formula	system	functional	remark	free-surface segregation energy from an interstitial site in bulk CoSi (negative if bound) (solute on the graphene fracture surface) [eV]
interstitial F at the coincidence interface of B20 CoSi(001) with two sheets of graphene	area per solute 0.77 nm², commensurate at 4:15 surface cells, twist angle of 15°, in-plane strains of 0.8% and -3% in the graphene	r2SCAN+rVV10	not checked against measurements; an idealized interface, with no sites tried inside the graphene; r2SCAN probably overstates its magnetism; may not be fully relaxed; the host has moments that may be an artifact; the interface was relaxed in a higher electronic state	-3.26